DFT results

trigonal HfTi2N3 (space group P-3m1), biaxially strained by -1.6% in the (11-20) plane by GGA-PBEsol -> (11-20) out-of-plane strain 1.047 %
rhombohedral Tl8C4Te2SeS (space group R3m), biaxially strained by +1% in the (11-20) plane by GGA-PBEsol -> (11-20) out-of-plane strain -0.851 %